Computed values

With r2SCAN+rVV10, we obtain for BiRh3S6 [Pc] a net spin moment of 0.0 Bohr magnetons per atom. With r2SCAN, we obtain for In5Si2 [C2/m] a net spin moment of 0.0 Bohr magnetons per atom. With r2SCAN, we obtain for Nb5B3 [P-1] a net spin moment of 0.0 Bohr magnetons per atom. With r2SCAN, we obtain for Ti4ON3 [Pm-3m] a net spin moment of 0.0 Bohr magnetons per atom. With r2SCAN, we obtain for CaFeIn [P-62m] a net spin moment of 0.0 Bohr magnetons per atom. With r2SCAN, we obtain for Cd2AuSbS4 [P-3m1] a net spin moment of 0.0 Bohr magnetons per atom. Calculations on NaSr4Ru3O12 [P2_1/c] with r2SCAN (remark: the magnetic order is undecided) yield a net spin moment of 0.1 Bohr magnetons per atom. Calculations on MnRuSi [P-62m] with r2SCAN yield a net spin moment of 1.3 Bohr magnetons per atom. Calculations on V2NiH6 [I4/mmm] with r2SCAN yield a net spin moment of 0.0 Bohr magnetons per atom. With r2SCAN+U+rVV10, we obtain for CoTa2O7 [C222] a net spin moment of 0.0 Bohr magnetons per atom. Calculations on BeCO3 [R-3c] with r2SCAN yield a net spin moment of 0.0 Bohr magnetons per atom. Calculations on Zr3Ti2Mn3 [P6mm] with r2SCAN (remark: the magnetic order is undecided) yield a net spin moment of 0.1 Bohr magnetons per atom. With r2SCANh, we obtain for Ag2RhCO2F6 [P-1] a net spin moment of 0.0 Bohr magnetons per atom. With r2SCAN, we obtain for Ag2IrWO6 [P-1] (remark: the magnetic order is undecided) a net spin moment of 0.0 Bohr magnetons per atom. Calculations on Hf4VC3P2 [P-3m1] with r2SCAN yield a net spin moment of 0.0 Bohr magnetons per atom. Calculations on SrCaThTe4 [P2/m] with r2SCAN+rVV10 yield a net spin moment of 0.0 Bohr magnetons per atom. With r2SCAN, we obtain for Mg2Os2O7 [I4_122] a net spin moment of 0.0 Bohr magnetons per atom. Calculations on AuPS4 [P-1] with rev-vdW-DF2 yield a net spin moment of 0.0 Bohr magnetons per atom. Calculations on KSr2Ni2O6 [C2/c] with r2SCANh yield a net spin moment of 0.0 Bohr magnetons per atom. With r2SCAN, we obtain for Ir2SnGe [Pmmn] a net spin moment of 0.0 Bohr magnetons per atom. With r2SCAN+rVV10, we obtain for Y2Co2Se5 [Imm2] a net spin moment of 0.0 Bohr magnetons per atom. With r2SCAN+rVV10, we obtain for HfO(CO3) [P-6m2] a net spin moment of 0.0 Bohr magnetons per atom. With r2SCAN, we obtain for Ni2Sb2Te5 [P3] a net spin moment of 0.0 Bohr magnetons per atom. Calculations on Nb4Mn2FeBe6 [R-3m] with r2SCAN yield a net spin moment of 0.0 Bohr magnetons per atom.